Simulation summary

| formula | space group | case | expt. | theory | remark | result |
|---|---|---|---|---|---|---|
| (010) CaF₂ surface | Pnma | d_slab = 3.6 Å | CaF2 (Fm-3m): surface energy 0.45 J/m² (experimental) | PBE+D3(BJ) | doubtful: it includes the strain energy of another functional's geometry | surface energy 0.43 J/m² |
| (100) Sr₂FeO₃Cl surface | P4/nmm | d_slab = 3.9 Å | - | DFT (PBEsol) | not the ground state | electron affinity 3.88 eV |
| Zr3ScN4 | Pm-3m | C substituting for N (next to 2 Sc and 4 Zr), 1 in 16 | - | SevenNet-l3i5 (machine-learned potential) | - | substitution energy 1.64 eV |
| TiSiGe | P2/c | (001) surface, 6.3 Å film | - | revPBE | - | work function 4.44 eV |
| ordered Sc₀.₇₅In₀.₂₅N | Cmmm | - | - | r2SCAN meta-GGA | - | calculated widest gap near the Fermi level 1.133 eV; calculated gap between filled and empty levels 1.133 eV |
| (001) FeB-type TiSi surface | - | d_slab = 5.0 Å | - | CHGNet 0.3.0 (machine-learned potential) | - | surface energy 1.51 J/m² |
| LiBr | - | (001) film, about 14 Å thick | - | DFT (PBEsol) | - | calculated smallest direct gap 4.949 eV |
| alpha-MoB₂ | - | O at the B position (O_B), 1/16 substitution | - | LAK | - | substitution energy 1.43 eV |
| (100) RuVO₄ surface | Cmmm | d_slab = 9.8 Å | - | DFT (PBEsol) | - | mean distance to the nearest neighbour 1.878 Å; distance between the film's outermost nuclei 8.924 Å; shortest distance between two atoms 1.773 Å |
| HfVO₄ | P2₁ | neutral O-site vacancy (v_O) (site 1 of 4), supercell of 24 atoms | - | DFT (PBEsol) | - | net spin moment of the cell 6 μB; largest spin moment on one atom 1.179 μB |
| MnBi₂Se₂Te₂ | R3m | - | - | MACE-MPA-0+D3(BJ) (machine-learned potential) | - | volume 28.2 Å³ per atom |
| (11-20) ordered Si₀.₅Sn₀.₅ surface | P6₃mc | H-terminated 6.3 Å slab | - | r2SCAN meta-GGA | - | surface energy relative to the bulk and H2 molecules 0.303 J/m² |